| formula | system | theory | remark | result |
|---|---|---|---|---|
| Si(100) 2×1 with both atoms of every dimer bearing one Br | etch step (*Si)2(*SiBr)SiBr + Br2(g) → (*Si)2SiBr2 + *SiBr2 (Br2 breaking the Si-Si dimer bond), simulation cell with a 1.18 nm² cross-section parallel to the surface | HSE06-D3(BJ)//r2SCAN+rVV10 with a ωB97M-V cluster correction | r2SCAN+rVV10 missed its lab check on barriers; a ligand bridges two atoms, which the equation doesn't show; a lower path may exist | reverse barrier 1.02 eV |
| a regular Si-Si bond near the interface of SiO2 on Si0.75Ge0.25(001) strained to Si | 1.6 Å into the Si0.75Ge0.25 from interface 1, total charge 0, reaction: Si-Si + NH3 → Si-NH2 + H-Si | DFT-r2SCAN | one path at one site in one model; not checked against measurements | reverse barrier 1.71 eV |
| an O vacancy near the interface of amorphous SiO2 on amorphous InGaZnO4 | 2.2 Å into the amorphous InGaZnO4 from interface 2, total charge +2, reaction: H in the O vacancy + H on a nearby anion → the vacancy + H2 | DFT-HSE06 | one path at one site in one model; not checked against measurements | reverse barrier 0.11 eV |
| otherwise H-passivated Si(001)-2×1 surface with non-rebonded SB steps | reaction CH3* + H* → CH4(g) (recombinative desorption) at two neighbouring atoms of a step's edge (Si-CH3 and Ge-H), cell cross-section 4.73 nm² parallel to the surface | HSE06-D3(BJ)//r2SCAN+rVV10 | r2SCAN+rVV10 missed its lab check on barriers; a spin crossing wasn't calculated; a state with two lone dangling bonds may have a lower, spin-polarized form; its electronic state is in doubt | reverse barrier (from the adsorbed products) 1.19 eV |
| V_O near the a-Al₂O₃/a-InGa₃Zn₂O₈ interface | 1.3 Å into the amorphous Al2O3 from interface 2, total charge +2, reaction: H in the O vacancy + H on a nearby anion → the vacancy + H2 | DFT-r2SCAN | one path at one site in one model; not checked against measurements | reverse barrier 0.41 eV |
| Ge dangling bond backed by two Si and one Ge near the interface of SiO₂ on relaxed Si₀.₂₅Ge₀.₇₅(001) | 0.9 Å into the Si0.25Ge0.75 from interface 1, total charge 0, reaction: Ge-H → bare Ge + H in a nearby bond | DFT-r2SCAN | one path at one site in one model; the products have a lower arrangement; the same calculation in HSE06 missed its lab check | reverse barrier 0.34 eV; reaction energy (final less initial state) 1.78 eV |
| α-cristobalite SiO₂ cut along the (101) plane and hydroxylated to 4.9 Q³ Si–OH groups per nm² | etch step (*O)3Ti(OH) + HF(g) → (*O)3TiF + H2O(g) (HF replacing OH; Ti in place of the reacting Si atom), computational cell spanning 1.63 nm² in the surface plane | r2SCAN+rVV10 | this method missed its lab check on barriers; a higher saddle may lie on the way; the saddle covers only a later part of the step; the saddle covers only part of the step | reverse barrier (from the adsorbed products) 0.16 eV |
| N dangling bond (backed by two Si) near the interface of Si₃N₄ on the polar faces of GaN | 2.4 Å into the amorphous Si3N4 from interface 2, the N face, (000-1), of GaN against Si3N4, total charge 0, reaction: N-H + H′2 → N-H′ + HH′ | HISS | one path at one site in one model; an end point may not be fully relaxed; more than one step, with one saddle converged; not checked against measurements | reverse barrier 1.22 eV |
| a Si dangling bond (backed by two Si and one O) near the interface of Al-doped HfO2/SiO2 on Si(001) | 0.5 Å into the Si from interface 1, the upper (001) face of Si against SiO2, total charge 0, reaction: Si• + H2 → Si-H + H | r2SCAN+rVV10 | one path at one site in one model; the end is hardly a minimum; the same calculation in HSE06 missed its lab check | reverse barrier 0.01 eV; reaction energy (final less initial state) 0.87 eV |
| Si DB with N_2O backbonding near the Si₄O₅N₂/Si(001) interface | 4.1 Å into the amorphous Si4O5N2 from interface 1, total charge 0, reaction: Si-H → bare Si + H on a nearby anion | DFT-r2SCAN | one path at one site in one model; an end point may not be fully relaxed; more than one step, with one saddle converged; not checked against measurements | reverse barrier 1.30 eV |
| near-interface Si dangling bond backed by three Si, HfO₂ on Si(001) | 0.6 Å into the Si from interface 1, the upper (001) face of Si against HfO2, total charge 0, reaction: among the atoms of Si• + HF, a step that breaks Si-Si, Hf-F and O-H and forms Si-F, Si-H and O-Hf | DFT-r2SCAN | one path at one site in one model; a more direct path may be much lower; an end point may not be fully relaxed; more than one step, with one saddle converged; the path dips below its end; not checked against measurements | reverse barrier 1.50 eV |
| •N=Si2 center near the interface of Si₃N₄ on Si(001) | 0.0 Å into the Si from interface 2, total charge +1, reaction: among the atoms of N-H + H in a bond of the channel, a step that breaks Si-H and Si-H and forms Si-Si and N-H | HISS | one path at one site in one model; a more direct path may be much lower; the same calculation in HSE06 missed its lab check | reverse barrier 2.53 eV |
| amorphous Si3N4 with 4.3 NH2 and 4.3 NH per nm² | etch step (*N)2(*NH)Si(NH2) + HF(g) → (*N)2SiF(NH2)···*NH2 (HF adding across the Si-N back bond (to *NH), with a neighbouring group of the surface as the proton's relay), at the Si that starts bonded to N at 1.71, N at 1.71, N at 1.81 and N at 1.85 Å, 1.16 nm² cell | rev-vdW-DF2//r2SCAN+rVV10 | r2SCAN+rVV10 missed its lab check on barriers; a higher saddle may lie on the way; its edge-sharing tetrahedra may be unusually reactive; one patch of a glass that a learned potential made; one site of one small amorphous model; other bonds change too; the saddle covers only a later part of the step; the saddle covers only part of the step; the surface is metastable, as it has a lower form | reverse barrier 3.26 eV |
| AsGaIn≡As• near Al₂O₃ on As-terminated In₀.₅Ga₀.₅As(001) | 1.3 Å into the In0.5Ga0.5As from interface 1, the upper As-terminated (001) face of In0.5Ga0.5As against Al2O3, total charge 0, reaction: As-H + H2O → As-OH + H2 | RPBE | one path at one site in one model; an end point may not be fully relaxed; more than one step, with one saddle converged; the path dips below its end; not checked against measurements | reverse barrier 1.25 eV |
| clean TiN(100) | reaction HfCl3* → HfCl2* + Cl* (further dissociation; following HfCl4 → HfCl3* + Cl*; the grafted Hf is bonded to one N of the surface), cell cross-section 1.16 nm² parallel to the surface | rev-vdW-DF2//r2SCAN+rVV10 | not checked against measurements; a lower path may exist | reverse barrier 0.14 eV |
| an O vacancy near the interface of orthorhombic Hf0.5Zr0.5O2(100) on amorphous SiO2 | 0.3 Å into the orthorhombic Hf0.5Zr0.5O2 from interface 1, total charge 0, reaction: the O vacancy + H2 → 2 H on its cations | DFT-HSE06 | one path at one site in one model; the bonds that change differ from those named; not checked against measurements | reverse barrier 1.72 eV |
| an O vacancy near the interface of amorphous Al2O3 on amorphous InGaZnO4 | 1.4 Å into the amorphous Al2O3 from interface 2, total charge +1, reaction: H in the O vacancy → the vacancy + H on a nearby anion | HISS | one path at one site in one model; may include a change elsewhere in the stack; more than one step, with one saddle converged; the products have a lower arrangement; not checked against measurements | reverse barrier 1.19 eV |
| V_O near the a-HfO₂/a-InGa₃Zn₂O₈ interface | 0.1 Å into the amorphous HfO2 from interface 2, total charge +1, reaction: H in the O vacancy → the vacancy + H on a nearby anion | HISS | one path at one site in one model; the products have a lower arrangement; not checked against measurements | reverse barrier 0.29 eV; reaction energy (final less initial state) 1.25 eV |
| uncovered monoclinic HfO₂ (001) | etch step Br2(g) → Br (on 1 Hf and 1 O) + Br (on 2 Hf) (Br2 breaking its Br-Br bond), simulation cell with a 1.06 nm² cross-section parallel to the surface | RPBE//r2SCAN+rVV10 | not checked against measurements; a higher saddle may lie on the way; the saddle covers only a later part of the step; the saddle covers only part of the step; the surface is metastable, as it has a lower form | reverse barrier 0.20 eV |
| a Si dangling bond (backed by two Si and one Ge) near the interface of HfO2/SiO2 on Si0.75Ge0.25(001) strained to Si | 0.4 Å into the Si0.75Ge0.25 from interface 1, the upper (001) face of Si0.75Ge0.25 against SiO2, total charge +1, reaction: Si-H → bare Si + H in a nearby bond | HISS | one path at one site in one model; the products have a lower arrangement; the same calculation in HSE06 missed its lab check | reverse barrier 0.75 eV |
| V_O near the a-HfO₂/a-InGaZnO₄ interface | 0.0 Å into the amorphous HfO2 from interface 1, total charge +1, reaction: H in the O vacancy → the vacancy + H on a nearby anion | DFT-r2SCAN | one path at one site in one model; an end point may not be fully relaxed; may include a change elsewhere in the stack; more than one step, with one saddle converged; not checked against measurements | reverse barrier 1.24 eV |
| undercoordinated Si atom with three O neighbours near the interface in model 2 of SiO₂ on Si(001) | 2.6 Å into the amorphous SiO2 from interface 1, total charge +1, reaction: Si-H + H on an anion → bare Si + H2 | DFT-r2SCAN | one path at one site in one model; the same calculation in HSE06 missed its lab check | reverse barrier 0.23 eV |
| vacant oxygen site near the boundary between amorphous Al₂O₃ and the (-201) face of β-phase Ga₂O₃ | 1.4 Å into the amorphous Al2O3 from interface 1, total charge +1, reaction: H in the O vacancy → the vacancy + H on a nearby anion | HISS | one path at one site in one model; the products have a lower arrangement; not checked against measurements | reverse barrier 1.05 eV; reaction energy (final less initial state) 2.00 eV |
| bare anatase TiO2(001) | etch step CHF3(g) → CF2 (near the surface, with no covalent bond to it) + F (on 1 Ti) + H (on 1 O) (CHF3 breaking its C-F bond), 1.28 nm² cell | RPBE//r2SCAN+rVV10 | not checked against measurements; a higher saddle may lie on the way; the saddle covers only a later part of the step; the saddle covers only part of the step | reverse barrier 0.17 eV |
| AlN(10-10) with all outermost Al and N atoms singly capped by F and H respectively | etch step *AlF + *N + HF(g) + HF(g) → *AlF-F + *N-H + HF(g) (HF splitting its H-F bond over AlF and N, with a second HF as the proton's relay), computational cell spanning 0.93 nm² in the surface plane | r2SCAN+rVV10 | not checked against measurements; a higher saddle may lie on the way; the saddle covers only a later part of the step; the saddle covers only part of the step | reverse barrier (from an intermediate) 1.01 eV |
| a Ga dangling bond (backed by three N) near the interface of Al2SiO5 on GaN(0001) | 0.9 Å into the GaN from interface 1, the Ga face, (0001), of GaN against Al2SiO5, total charge +1, reaction: Ga-H + H on an anion → bare Ga + H2 | DFT-HSE06 | one path at one site in one model; not checked against measurements | reverse barrier 0.18 eV |
| C dangling bond back-bonded to three Si atoms near the interface of SiO₂ on the polar faces of 4H-SiC (model 4) | 0.8 Å into the 4H-SiC from interface 2, the C face, (000-1), of 4H-SiC against SiO2, total charge 0, reaction: C• + H2 → C-H + H | DFT-r2SCAN | one path at one site in one model; the products have a lower arrangement; the same calculation in HSE06 missed its lab check | reverse barrier 0.44 eV |
| V_O near the a-HfO₂/a-In₃GaZn₂O₈ interface | 0.0 Å into the amorphous HfO2 from interface 2, total charge +1, reaction: H in the O vacancy → the vacancy + H on a nearby anion | DFT-HSE06 | one path at one site in one model; the products have a lower arrangement; not checked against measurements | reverse barrier 0.18 eV |
| unsaturated bond on a Ge atom bonded to three O atoms, close to the interface of GeO₂ on Ge(001) | 3.7 Å into the amorphous GeO2 from interface 2, total charge 0, reaction: Ge• + NH3 → Ge-NH2 + H | HISS | one path at one site in one model; the bonds that change differ from those named; an end point may not be fully relaxed; the end is hardly a minimum; the products have a lower arrangement; not checked against measurements | reverse barrier 0.04 eV |
| V_O near the a-HfO₂/a-In₂O₃ interface | 1.3 Å into the amorphous In2O3 from interface 1, total charge +2, reaction: H in the O vacancy + H on a nearby anion → the vacancy + H2 | HISS | one path at one site in one model; not checked against measurements | reverse barrier 0.34 eV |
| an N dangling bond (backed by three Ga) near the interface of Al2O3 on GaN(0001) | 1.1 Å into the GaN from interface 2, the N face, (000-1), of GaN against Al2O3, total charge +1, reaction: among the atoms of N-H + H on an anion, a step that breaks N-H and O-H and forms N-H, Al-O and O-H | DFT-r2SCAN | one path at one site in one model; a more direct path may be much lower; not checked against measurements | reverse barrier 1.77 eV |
| hydroxylated wurtzite ZnO(0001), with 5.6 bridging OH per nm² | etch step *Zn + *OH + HF(g) → *Zn-F + H2O(g) (HF turning OH into H2O), simulation cell with a 1.08 nm² cross-section parallel to the surface | HSE06-D3(BJ)//r2SCAN+rVV10 | not checked against measurements; a higher saddle may lie on the way; the polar slab has an unscreened field; the product is barely a minimum; the saddle covers only a later part of the step; the saddle covers only part of the step | reverse barrier (from the adsorbed products) 0.00 eV |